Compound; System; Theory; Remark; Vertical level for charge +1 → +2 above the VBM of orthorhombic Hf0.5Zr0.5O2 [eV]; Lattice relaxation energy following the vertical +1 → +2 transition [eV]; ΔQ (+2/+1) [amu^½ Å]
single oxygen vacancy near the interface between (100)-oriented orthorhombic Hf0.5Zr0.5O2 and the amorphous Al2O3 beneath it; layer: amorphous Al2O3, distance from interface 2: 0.1 Å, bonded atoms: 2 Al + 1 Hf + 1 Zr; HSE06 hybrid DFT; "one site in one model; a metastable level; a lower structure may be missing; this method missed its lab check"; 2.64; 1.77; 3.1